Relaxed structures from a DFT study of NH3 on S's site in free-standing monolayer 2H-WS2

They can include metastable forms and reference structures, such as a clean host or a free molecule. Learned potentials proposed many of the starting structures, and made any amorphous part.

A slab (H3NS71W36), relaxed in HSE06:
111
Lattice="18.9535 0 0 -9.4768 16.4142 0 0 0 19" pbc="T T F"
S 0.001 1.822 6.434
S 3.168 1.826 6.533
S 15.787 1.826 6.535
S -1.587 4.563 6.534
S 1.588 4.563 6.534
S -7.896 15.491 6.533
S 7.897 15.491 6.534
S 6.32 1.826 6.573
S 9.477 1.825 6.583
S 12.635 1.825 6.574
S 4.744 4.561 6.57
S 7.899 4.559 6.586
S 11.056 4.559 6.586
S 14.211 4.56 6.571
S -3.162 7.293 6.574
S 0 7.302 6.559
S 3.163 7.293 6.573
S 6.32 7.294 6.585
S 9.477 7.293 6.59
S 12.634 7.294 6.586
S -4.74 10.028 6.583
S -1.581 10.03 6.577
S 1.581 10.031 6.577
S 4.741 10.028 6.583
S 7.898 10.027 6.586
S 11.056 10.027 6.586
S -6.32 12.762 6.573
S -3.158 12.763 6.577
S 0 12.765 6.579
S 3.159 12.763 6.577
S 6.321 12.762 6.574
S 9.477 12.759 6.57
S -4.73 15.496 6.558
S -1.577 15.501 6.577
S 1.578 15.501 6.577
S 4.731 15.496 6.559
W 0.001 0.045 8.052
W 3.151 0.003 8.096
W 6.313 0 8.128
W 9.477 -0.001 8.137
W 12.642 0 8.129
W 15.803 0.003 8.097
W -1.538 2.71 8.052
W 1.539 2.71 8.052
W 4.724 2.733 8.119
W 7.894 2.734 8.14
W 11.061 2.734 8.14
W 14.23 2.733 8.121
W -3.15 5.457 8.12
W 0 5.46 8.096
W 3.151 5.457 8.119
W 6.315 5.468 8.14
W 9.477 5.469 8.147
W 12.64 5.468 8.141
W -4.736 8.202 8.14
W -1.578 8.2 8.128
W 1.579 8.2 8.128
W 4.736 8.202 8.14
W 7.897 8.206 8.146
W 11.057 8.206 8.146
W -6.319 10.945 8.14
W -3.159 10.941 8.137
W 0 10.94 8.135
W 3.16 10.941 8.137
W 6.32 10.945 8.14
W 9.477 10.945 8.14
W -7.903 13.69 8.119
W -4.742 13.68 8.128
W -1.58 13.678 8.135
W 1.581 13.678 8.136
W 4.743 13.68 8.128
W 7.904 13.69 8.12
N 0.001 1.822 9.145
S 3.1 1.823 9.649
S -1.55 4.506 9.65
S 1.551 4.506 9.65
S -7.927 15.552 9.649
S 7.929 15.551 9.65
S 6.299 1.822 9.687
S 9.477 1.821 9.697
S 12.656 1.822 9.688
S 15.855 1.823 9.651
S 4.722 4.548 9.685
S 14.232 4.548 9.686
S 7.892 4.555 9.701
S 11.062 4.555 9.701
S -3.149 7.277 9.687
S 0.001 7.271 9.675
S 3.15 7.277 9.687
S 6.313 7.29 9.7
S 9.477 7.294 9.705
S 12.641 7.291 9.701
S -4.737 10.03 9.697
S -1.578 10.022 9.691
S 1.579 10.022 9.691
S 4.738 10.029 9.697
S 7.898 10.035 9.701
S 11.057 10.035 9.701
S -6.327 12.782 9.687
S -3.164 12.769 9.691
S 0 12.765 9.693
S 3.165 12.769 9.691
S 6.328 12.782 9.687
S 9.477 12.784 9.685
S -4.757 15.512 9.675
S -1.586 15.503 9.691
S 1.586 15.503 9.691
S 4.758 15.512 9.676
H -0.003 1.821 10.157
H -0.715 1.95 12.414
H -0.003 1.787 12.566

A slab (H3NS71W36, charge +2), relaxed in HSE06:
111
Lattice="18.9535 0 0 -9.4768 16.4142 0 0 0 19" pbc="T T F"
S -0.033 1.834 7.639
S 3.176 1.858 7.642
S 1.594 4.572 7.628
S 6.32 1.829 7.664
S 9.475 1.826 7.665
S 12.632 1.827 7.666
S 15.79 1.836 7.67
S -1.6 4.543 7.661
S 4.745 4.567 7.661
S 7.9 4.562 7.665
S 11.055 4.56 7.668
S 14.208 4.559 7.672
S -3.169 7.287 7.668
S -0.01 7.29 7.659
S 3.16 7.295 7.66
S 6.319 7.297 7.661
S 9.476 7.293 7.667
S 12.631 7.292 7.67
S -4.746 10.025 7.669
S -1.59 10.028 7.663
S 1.572 10.028 7.659
S 4.735 10.029 7.661
S 7.894 10.026 7.664
S 11.052 10.025 7.669
S -6.327 12.758 7.672
S -3.172 12.766 7.668
S -0.01 12.766 7.662
S 3.152 12.766 7.66
S 6.313 12.762 7.664
S 9.47 12.754 7.669
S -7.921 15.472 7.66
S -4.749 15.503 7.665
S -1.59 15.504 7.666
S 1.572 15.504 7.663
S 4.733 15.504 7.663
S 7.888 15.491 7.659
W 6.306 0.005 9.226
W 9.47 0.002 9.223
W 12.63 0.002 9.223
W 15.793 -0.001 9.222
H 1.544 0.931 9.233
W -1.578 2.739 9.223
W 7.897 2.738 9.225
W 11.053 2.737 9.227
W 14.208 2.737 9.231
W 1.567 2.794 9.173
W 4.751 2.75 9.225
W -0.002 5.451 9.21
W 3.157 5.47 9.222
W 6.32 5.477 9.224
W 9.476 5.471 9.227
W 12.631 5.471 9.231
W 15.793 5.464 9.232
W -1.588 8.201 9.221
W 1.574 8.202 9.217
W 4.738 8.205 9.22
W 7.895 8.205 9.225
W 11.053 8.203 9.229
W 14.21 8.201 9.23
W -3.168 10.94 9.226
W -0.008 10.939 9.219
W 3.152 10.94 9.218
W 6.314 10.938 9.222
W 9.47 10.934 9.229
W 12.63 10.936 9.231
W -4.751 13.68 9.229
W -1.59 13.678 9.223
W 1.572 13.677 9.22
W 4.733 13.677 9.221
W 7.891 13.671 9.227
W 11.044 13.661 9.235
W -6.319 16.409 9.226
W 9.434 16.399 9.231
N -0.17 1.702 10.556
S 6.32 1.828 10.786
S 9.474 1.823 10.785
S 12.628 1.821 10.787
S 15.79 1.823 10.784
S 3.159 1.857 10.781
S -1.573 4.544 10.786
S 1.564 4.561 10.776
S 4.743 4.57 10.784
S 7.897 4.562 10.785
S 11.051 4.558 10.789
S 14.209 4.559 10.792
S -3.161 7.291 10.788
S -0.004 7.282 10.772
S 3.155 7.297 10.777
S 6.315 7.298 10.784
S 9.472 7.293 10.788
S 12.631 7.293 10.791
S -4.742 10.026 10.789
S -1.584 10.026 10.78
S 1.573 10.026 10.777
S 4.731 10.029 10.779
S 7.889 10.025 10.786
S 11.051 10.024 10.79
S -6.323 12.758 10.791
S -3.167 12.766 10.784
S -0.007 12.764 10.779
S 3.151 12.764 10.778
S 6.307 12.759 10.782
S 9.465 12.751 10.791
S -7.918 15.479 10.806
S -4.748 15.507 10.79
S -1.588 15.503 10.782
S 1.573 15.5 10.781
S 4.731 15.5 10.78
S 7.875 15.488 10.794
H 0.677 2.011 11.07
H -0.76 1.524 11.372

A slab (H3NS71W36, charge +1, net moment 1 μB), relaxed in HSE06:
111
Lattice="18.9535 0 0 -9.4768 16.4142 0 0 0 19" pbc="T T F"
S 15.717 1.796 7.532
S -1.594 4.64 7.531
S -0.025 1.838 7.635
S 6.32 1.83 7.633
S 9.465 1.825 7.622
S 12.602 1.821 7.599
S 3.178 1.852 7.636
S 1.588 4.539 7.645
S 4.735 4.572 7.649
S 7.884 4.568 7.636
S 11.033 4.567 7.614
S 14.186 4.576 7.585
S -3.173 7.326 7.598
S 0.008 7.303 7.627
S 6.309 7.302 7.65
S 9.46 7.304 7.634
S 12.617 7.311 7.613
S -4.746 10.04 7.621
S -1.578 10.039 7.624
S 1.583 10.032 7.643
S 7.886 10.035 7.649
S 11.042 10.038 7.635
S -6.322 12.762 7.632
S -3.16 12.768 7.628
S 0.001 12.766 7.633
S 3.16 12.764 7.643
S 9.463 12.764 7.648
S -7.912 15.472 7.635
S -4.73 15.498 7.624
S -1.581 15.503 7.629
S 1.574 15.498 7.626
S 4.736 15.492 7.628
S 7.919 15.505 7.645
S 3.157 7.289 7.655
S 4.737 10.032 7.655
S 6.323 12.771 7.655
W 17.269 2.796 9.004
H 1.606 0.896 9.084
W 14.191 2.74 9.135
W 15.779 5.49 9.134
W 6.319 0.001 9.19
W 9.475 0.004 9.185
W 12.629 0.008 9.175
W 15.798 0.012 9.169
W 18.943 0.007 9.235
W 1.568 2.742 9.235
W 4.759 2.748 9.201
W 7.898 2.739 9.19
W 11.047 2.741 9.173
W -0.008 5.463 9.168
W 3.148 5.462 9.215
W 6.314 5.478 9.207
W 9.469 5.477 9.188
W 12.621 5.48 9.161
W -1.59 8.209 9.173
W 1.574 8.207 9.201
W 4.733 8.207 9.213
W 7.891 8.211 9.206
W 11.047 8.211 9.187
W 14.205 8.213 9.171
W -3.163 10.942 9.183
W -0.003 10.943 9.193
W 3.155 10.945 9.208
W 6.315 10.947 9.213
W 9.469 10.943 9.206
W 12.633 10.94 9.189
W -4.738 13.677 9.19
W -1.58 13.679 9.189
W 1.577 13.681 9.194
W 4.736 13.684 9.201
W 7.9 13.693 9.215
W 11.056 13.654 9.201
W -6.283 16.394 9.196
N 0.31 1.645 10.658
S 9.482 1.828 10.743
S 12.638 1.838 10.723
S 15.815 1.861 10.676
S -1.602 4.523 10.675
S 11.058 4.564 10.733
S 14.21 4.563 10.697
S -3.17 7.287 10.722
S -0.021 7.284 10.736
S 12.633 7.292 10.732
S -4.739 10.024 10.741
S -1.588 10.025 10.742
S -3.158 12.762 10.746
S -1.575 15.504 10.746
S 1.581 15.512 10.743
S 4.738 15.526 10.737
S 3.209 1.832 10.771
S 6.334 1.823 10.754
S 1.542 4.56 10.77
S 4.742 4.564 10.769
S 7.901 4.561 10.754
S 3.146 7.294 10.768
S 6.316 7.298 10.769
S 9.478 7.295 10.753
S 1.568 10.031 10.76
S 4.732 10.035 10.77
S 7.894 10.031 10.769
S 11.057 10.027 10.753
S -6.309 12.753 10.753
S -0.004 12.769 10.751
S 3.153 12.776 10.76
S 6.313 12.778 10.768
S 9.475 12.761 10.768
S -7.879 15.454 10.771
S -4.721 15.492 10.76
S 7.879 15.535 10.771
H -0.5 2.114 11.051
H 0.844 1.335 11.469

A slab (H3NS71W36), relaxed in HSE06:
111
Lattice="18.9535 0 0 -9.4768 16.4142 0 0 0 19" pbc="T T F"
S 3.281 1.765 7.448
S 6.381 1.802 7.494
S 9.507 1.809 7.517
S 12.645 1.811 7.546
S 1.57 4.604 7.497
S 4.771 4.578 7.495
S 7.934 4.569 7.511
S 11.084 4.569 7.542
S 3.168 7.308 7.536
S 6.344 7.318 7.531
S -4.722 15.468 7.548
S -1.558 15.471 7.532
S 1.595 15.478 7.542
S 15.805 1.815 7.625
S -1.584 4.493 7.648
S 14.239 4.567 7.585
S -3.145 7.273 7.608
S -0.006 7.257 7.598
S 9.504 7.317 7.551
S 12.657 7.307 7.579
S -4.733 10.03 7.597
S -1.575 10.003 7.589
S 1.582 10.011 7.566
S 4.754 10.036 7.557
S 7.924 10.055 7.573
S 11.071 10.053 7.591
S -3.155 12.743 7.576
S 0.008 12.738 7.56
S -6.334 12.786 7.61
S 3.172 12.751 7.562
S 6.339 12.775 7.587
S 9.498 12.798 7.621
S 4.755 15.49 7.578
S -0.026 1.81 7.684
S -7.963 15.548 7.665
S 7.934 15.529 7.673
W 1.763 2.722 8.972
W 4.808 2.732 9.036
W 3.213 0.02 9.104
W 7.931 2.734 9.064
W 11.059 2.732 9.09
W 14.181 2.734 9.131
W 3.182 5.468 9.066
W 6.347 5.476 9.065
W 9.494 5.476 9.09
W 12.643 5.474 9.126
W 1.595 8.186 9.123
W 4.754 8.201 9.099
W 7.915 8.214 9.108
W 11.07 8.214 9.132
W -3.145 10.932 9.147
W 0.01 10.924 9.131
W 3.166 10.927 9.119
W 6.327 10.938 9.129
W -4.721 13.674 9.138
W -1.565 13.665 9.114
W 1.586 13.661 9.112
W 4.736 13.664 9.134
W -3.127 16.405 9.08
W 0.013 16.402 9.087
W 3.153 16.4 9.113
W 0.014 5.426 9.155
W -3.149 5.454 9.177
W -4.728 8.203 9.153
W -1.567 8.188 9.158
W -6.309 10.953 9.158
W 9.49 10.954 9.155
W -7.89 13.71 9.193
W 7.896 13.668 9.178
W 6.288 16.398 9.177
W 18.908 0.056 9.302
W 17.327 2.688 9.258
H 1.038 1.749 10.086
S 3.262 1.849 10.616
S 6.359 1.829 10.62
S 9.481 1.819 10.639
S 1.64 4.476 10.623
S 4.776 4.552 10.606
S 7.911 4.554 10.63
S 6.335 7.279 10.648
S 12.595 1.813 10.669
S 15.653 1.815 10.728
S 11.05 4.552 10.659
S 14.192 4.554 10.704
S -3.151 7.29 10.721
S 0.032 7.267 10.699
S 3.187 7.263 10.656
S 9.482 7.286 10.668
S 12.635 7.29 10.696
S -4.726 10.031 10.71
S -1.56 10.021 10.705
S 1.595 10.009 10.682
S 4.745 10.008 10.673
S 7.902 10.019 10.689
S 11.066 10.027 10.707
S 3.152 12.746 10.68
S 6.299 12.739 10.705
S -6.292 12.78 10.72
S -3.134 12.767 10.691
S 0.011 12.757 10.677
S 9.487 12.765 10.734
S -4.695 15.519 10.666
S -1.562 15.503 10.652
S 1.57 15.491 10.662
S 4.695 15.478 10.703
S -7.85 15.564 10.747
N -0.605 1.585 10.828
S -1.563 4.546 10.751
S 7.835 15.439 10.76
H 0.121 2.095 11.311
H 17.72 1.252 11.552

A slab (H3NS71W36, charge +2), relaxed in rev-vdW-DF2:
111
Lattice="19.0394 0 0 -9.5197 16.4886 0 0 0 19" pbc="T T F"
S -0.026 1.847 7.614
S 3.2 1.862 7.639
S 15.853 1.855 7.63
S -1.613 4.58 7.631
S 1.595 4.579 7.641
S -7.946 15.535 7.639
S -4.754 15.569 7.647
S 4.763 15.576 7.65
S 7.939 15.566 7.641
S 6.355 1.839 7.655
S 9.522 1.837 7.655
S 12.69 1.84 7.652
S 4.769 4.591 7.658
S 7.936 4.586 7.659
S 11.103 4.585 7.657
S 14.27 4.586 7.653
S -3.182 7.327 7.653
S -0.002 7.323 7.65
S 3.177 7.324 7.659
S 6.349 7.331 7.66
S 9.518 7.329 7.66
S 12.687 7.329 7.657
S -4.763 10.072 7.656
S -1.588 10.073 7.653
S 1.589 10.073 7.654
S 4.763 10.075 7.66
S 7.932 10.072 7.66
S 11.103 10.072 7.659
S -6.348 12.813 7.655
S -3.175 12.822 7.655
S 0.001 12.824 7.653
S 3.177 12.824 7.654
S 6.352 12.823 7.659
S 9.515 12.811 7.658
S -1.586 15.575 7.655
S 1.588 15.576 7.653
W 6.345 0.004 9.231
W 9.522 0.004 9.23
W 12.697 0.007 9.227
W 15.881 0.013 9.216
W 19.004 0 9.222
H 1.587 0.916 9.153
W 1.569 2.779 9.223
W 4.778 2.763 9.234
W 7.938 2.753 9.235
W 11.107 2.753 9.233
W 14.276 2.755 9.231
W 17.44 2.755 9.178
W -0.004 5.477 9.217
W 3.171 5.489 9.237
W 6.351 5.502 9.239
W 9.52 5.499 9.238
W 12.688 5.499 9.235
W 15.858 5.496 9.231
W -1.591 8.238 9.228
W 1.586 8.238 9.23
W 4.762 8.242 9.237
W 7.933 8.244 9.24
W 11.104 8.243 9.238
W 14.275 8.241 9.233
W -3.176 10.988 9.231
W 0 10.989 9.229
W 3.175 10.992 9.232
W 6.349 10.992 9.237
W 9.517 10.986 9.239
W 12.692 10.986 9.235
W -4.764 13.739 9.231
W -1.587 13.741 9.23
W 1.589 13.742 9.229
W 4.765 13.744 9.229
W 7.938 13.746 9.237
W 11.102 13.718 9.234
W -6.325 16.476 9.226
N 0.129 1.759 10.563
S 6.356 1.835 10.811
S 9.524 1.833 10.81
S 12.693 1.834 10.807
S 15.88 1.837 10.788
S 3.192 1.851 10.814
S -1.584 4.565 10.789
S 1.572 4.574 10.813
S 4.766 4.588 10.816
S 7.936 4.582 10.815
S 11.105 4.582 10.814
S 14.273 4.584 10.81
S -3.175 7.327 10.808
S -0.004 7.313 10.798
S 3.17 7.326 10.81
S 6.347 7.331 10.818
S 9.52 7.328 10.817
S 12.691 7.329 10.814
S -4.759 10.072 10.811
S -1.586 10.071 10.804
S 1.585 10.072 10.806
S 4.758 10.077 10.812
S 7.931 10.074 10.818
S 11.106 10.073 10.815
S -6.344 12.815 10.811
S -3.173 12.823 10.806
S 0.001 12.824 10.804
S 3.176 12.828 10.806
S 6.347 12.829 10.81
S 9.516 12.815 10.815
S -7.941 15.547 10.814
S -4.756 15.57 10.812
S -1.585 15.574 10.806
S 1.591 15.575 10.804
S 4.77 15.584 10.798
S 7.931 15.588 10.812
H -0.661 2.22 11.086
H 0.67 1.442 11.386

A slab (H3NS71W36, charge +1, net moment 1 μB), relaxed in rev-vdW-DF2:
111
Lattice="19.0394 0 0 -9.5197 16.4886 0 0 0 19" pbc="T T F"
S 3.249 1.81 7.504
S 1.596 4.65 7.492
S 4.785 4.599 7.539
S -0.037 1.838 7.613
S 6.377 1.828 7.555
S 9.532 1.83 7.571
S 12.697 1.832 7.587
S 15.871 1.835 7.626
S -1.601 4.539 7.623
S 7.956 4.587 7.56
S 11.122 4.585 7.583
S 14.289 4.581 7.607
S -3.174 7.313 7.611
S -0.014 7.323 7.589
S 6.361 7.346 7.561
S 9.535 7.337 7.58
S 12.702 7.33 7.6
S 3.181 7.352 7.556
S -4.763 10.074 7.609
S -1.598 10.071 7.598
S 1.578 10.078 7.579
S 4.762 10.086 7.573
S 7.943 10.086 7.585
S 11.113 10.082 7.603
S -6.361 12.83 7.619
S -3.188 12.822 7.603
S -0.011 12.822 7.587
S 3.169 12.826 7.582
S 6.348 12.829 7.592
S 9.523 12.829 7.613
S -7.975 15.568 7.635
S -4.772 15.563 7.597
S -1.592 15.567 7.582
S 1.584 15.57 7.581
S 4.758 15.573 7.593
S 7.933 15.577 7.624
W 1.681 2.823 8.997
W 4.795 2.765 9.115
W 7.945 2.754 9.139
W 3.185 5.508 9.114
W 6.362 5.508 9.127
W 1.59 8.241 9.148
W 4.767 8.248 9.14
W 3.181 0.013 9.169
W 6.345 0.009 9.153
W 9.516 0.002 9.153
W 12.685 -0.001 9.164
W 18.979 0.012 9.249
W 11.106 2.75 9.156
W 14.264 2.749 9.18
W 17.446 2.721 9.234
W -3.166 5.483 9.196
W 0.007 5.475 9.153
W 9.528 5.501 9.15
W 12.696 5.497 9.174
W -4.757 8.24 9.184
W -1.587 8.239 9.175
W 7.94 8.248 9.151
W 11.111 8.245 9.171
W -6.348 10.992 9.188
W -3.177 10.991 9.181
W -0.004 10.989 9.164
W 3.17 10.99 9.153
W 6.346 10.99 9.159
W 9.52 10.99 9.178
W -4.768 13.745 9.185
W -1.593 13.742 9.166
W 1.58 13.739 9.158
W 4.752 13.737 9.165
W 7.925 13.729 9.185
W 11.095 13.737 9.208
W 6.328 16.48 9.188
H 1.491 0.988 9.362
N -0.383 1.629 10.688
S 9.516 1.836 10.727
S 12.67 1.828 10.743
S 3.196 1.901 10.704
S 6.356 1.851 10.715
S 1.601 4.544 10.683
S 4.775 4.596 10.691
S 7.935 4.586 10.715
S 11.1 4.579 10.737
S 0.015 7.312 10.73
S 3.182 7.32 10.712
S 6.35 7.327 10.716
S 9.517 7.325 10.734
S -1.581 10.073 10.749
S 1.588 10.068 10.73
S 4.756 10.069 10.726
S 7.926 10.067 10.739
S -0.003 12.824 10.738
S 3.163 12.817 10.734
S 6.327 12.807 10.745
S -4.759 15.595 10.745
S -1.591 15.582 10.733
S 1.574 15.571 10.734
S 15.809 1.826 10.769
S -1.561 4.568 10.771
S 14.271 4.579 10.76
S -3.167 7.325 10.761
S 12.69 7.326 10.754
S -4.758 10.073 10.76
S 11.103 10.07 10.756
S -6.345 12.822 10.77
S -3.172 12.829 10.753
S 9.507 12.808 10.768
S 7.884 15.527 10.782
S -7.938 15.564 10.805
S 4.734 15.561 10.75
H 0.449 2.083 11.082
H 18.107 1.331 11.508

A slab (H3NS71W36), relaxed in rev-vdW-DF2:
111
Lattice="19.0394 0 0 -9.5197 16.4886 0 0 0 19" pbc="T T F"
S -1.602 4.577 7.13
S 1.602 4.577 7.13
S 0 1.769 7.185
S 3.159 1.823 7.196
S 6.34 1.832 7.205
S 9.52 1.835 7.209
S 12.7 1.832 7.205
S 15.881 1.823 7.196
S 4.762 4.575 7.193
S 7.933 4.577 7.205
S 11.107 4.577 7.205
S 14.277 4.575 7.194
S -3.18 7.328 7.181
S 0 7.346 7.158
S 3.181 7.328 7.181
S 6.349 7.327 7.199
S 9.52 7.326 7.206
S 12.69 7.327 7.199
S -4.765 10.081 7.2
S -1.591 10.089 7.184
S 1.592 10.089 7.184
S 4.766 10.081 7.2
S 7.936 10.078 7.214
S 11.104 10.078 7.214
S -6.36 12.838 7.227
S -3.183 12.837 7.207
S 0 12.837 7.197
S 3.184 12.837 7.207
S 6.36 12.838 7.226
S 9.52 12.827 7.236
S -4.787 15.582 7.226
S -1.593 15.581 7.208
S 1.594 15.581 7.208
S 4.787 15.582 7.226
S -8.01 15.611 7.316
S 8.01 15.61 7.316
W -1.518 2.783 8.69
W 1.518 2.782 8.689
W 0 5.488 8.709
W -1.587 8.245 8.746
W 1.587 8.245 8.746
W 3.157 0.01 8.812
W 6.338 0.006 8.787
W 9.52 0.004 8.782
W 12.701 0.006 8.787
W 15.883 0.01 8.813
W 7.928 2.748 8.783
W 11.112 2.748 8.783
W 4.748 2.754 8.77
W 14.292 2.754 8.771
W -3.16 5.49 8.753
W 3.16 5.49 8.752
W 6.341 5.495 8.774
W 9.52 5.493 8.781
W 12.698 5.495 8.774
W -4.755 8.241 8.769
W 4.756 8.241 8.769
W 7.932 8.239 8.782
W 11.108 8.239 8.782
W -6.344 10.989 8.787
W -3.173 10.995 8.771
W 0 10.996 8.762
W 3.174 10.995 8.771
W 6.344 10.989 8.787
W 9.52 10.985 8.799
W -4.763 13.747 8.795
W -1.588 13.745 8.778
W 1.588 13.745 8.778
W 4.764 13.746 8.795
W 7.941 13.717 8.827
W 11.098 13.717 8.827
W 0 0.103 8.972
S 3.101 1.878 10.324
S 15.939 1.878 10.324
S -1.528 4.554 10.311
S 1.528 4.554 10.311
S 4.743 4.585 10.341
S 14.297 4.585 10.341
S -3.156 7.318 10.331
S 0 7.312 10.304
S 3.157 7.318 10.331
S -1.582 10.068 10.333
S 1.582 10.068 10.333
S 0 12.821 10.347
S 6.33 1.84 10.357
S 9.52 1.835 10.357
S 12.709 1.84 10.358
S 7.927 4.581 10.354
S 11.113 4.581 10.354
S 6.337 7.324 10.35
S 9.52 7.323 10.357
S 12.703 7.324 10.35
S -4.749 10.067 10.35
S 4.75 10.067 10.35
S 7.926 10.063 10.364
S 11.113 10.063 10.364
S -6.33 12.806 10.378
S -3.167 12.822 10.356
S 3.167 12.822 10.355
S 6.33 12.806 10.377
S 9.52 12.795 10.399
S -7.886 15.523 10.414
S 7.886 15.523 10.414
S -4.757 15.582 10.372
S -1.588 15.576 10.356
S 1.588 15.576 10.356
S 4.758 15.582 10.372
N 0 1.183 11.11
H -0.818 1.797 11.224
H 0.827 1.784 11.23
H -0.009 0.486 11.87

A slab (H3NS71W36, charge -1, net moment 1 μB), relaxed in rev-vdW-DF2:
111
Lattice="19.0394 0 0 -9.5197 16.4886 0 0 0 19" pbc="T T F"
S 0 1.796 7.14
S 3.2 1.812 7.14
S 15.84 1.812 7.14
S -1.6 4.585 7.107
S 1.6 4.586 7.107
S 6.353 1.829 7.177
S 9.52 1.832 7.184
S 12.687 1.829 7.177
S 4.767 4.582 7.167
S 7.936 4.581 7.184
S 11.104 4.582 7.184
S 14.272 4.582 7.168
S -3.179 7.332 7.166
S 0 7.332 7.152
S 3.18 7.332 7.166
S 6.351 7.335 7.187
S 9.52 7.335 7.195
S 12.689 7.335 7.187
S -4.767 10.084 7.192
S -1.59 10.083 7.176
S 1.59 10.083 7.176
S 4.767 10.085 7.192
S 7.937 10.088 7.209
S 11.103 10.088 7.209
S -6.363 12.845 7.214
S -3.181 12.829 7.193
S 0 12.828 7.184
S 3.181 12.829 7.194
S 6.363 12.845 7.214
S 9.52 12.837 7.231
S -4.779 15.571 7.197
S -1.59 15.572 7.185
S 1.59 15.572 7.185
S 4.779 15.571 7.197
S -8.028 15.628 7.31
S 8.029 15.628 7.311
W 1.586 2.733 8.639
W 17.453 2.733 8.639
W 4.759 2.75 8.739
W 14.281 2.75 8.739
W -3.163 5.488 8.726
W 0 5.469 8.693
W 3.163 5.488 8.725
W -1.586 8.24 8.737
W 1.586 8.24 8.737
W 3.175 0.022 8.776
W 6.344 0.001 8.76
W 9.52 0 8.758
W 12.695 0.001 8.76
W 15.865 0.022 8.777
W 7.932 2.747 8.758
W 11.108 2.747 8.758
W 6.344 5.496 8.753
W 9.52 5.497 8.762
W 12.695 5.496 8.753
W -4.754 8.242 8.757
W 4.754 8.242 8.757
W 7.931 8.245 8.771
W 11.108 8.245 8.771
W -6.343 10.998 8.78
W -3.171 10.992 8.762
W 0 10.991 8.753
W 3.171 10.992 8.762
W 6.343 10.999 8.78
W 9.52 10.996 8.793
W -4.76 13.746 8.779
W -1.586 13.741 8.761
W 1.586 13.741 8.761
W 4.76 13.746 8.779
W 7.94 13.727 8.816
W 11.1 13.727 8.815
W 0 0.197 8.968
S 6.336 1.838 10.329
S 9.52 1.832 10.333
S 12.703 1.838 10.329
S 3.128 1.864 10.307
S 15.91 1.864 10.307
S -1.546 4.512 10.271
S 1.547 4.513 10.271
S 4.744 4.581 10.313
S 7.928 4.579 10.332
S 11.112 4.579 10.332
S 14.296 4.581 10.313
S -3.156 7.308 10.316
S 0 7.292 10.29
S 3.156 7.308 10.316
S 6.337 7.323 10.335
S 9.52 7.324 10.343
S 12.703 7.323 10.335
S -4.749 10.068 10.34
S -1.581 10.062 10.325
S 1.581 10.062 10.325
S 4.749 10.068 10.34
S -3.165 12.822 10.341
S 0 12.82 10.333
S 3.165 12.822 10.341
S -4.755 15.586 10.346
S -1.587 15.575 10.334
S 1.587 15.575 10.334
S 4.755 15.586 10.346
S 7.926 10.07 10.355
S 11.114 10.07 10.355
S -6.328 12.819 10.368
S 6.329 12.819 10.369
S 9.52 12.814 10.387
S -7.892 15.561 10.393
S 7.892 15.561 10.394
N -0.004 1.251 11.145
H 0.8 1.884 11.241
H -0.85 1.821 11.266
H 0.033 0.544 11.893
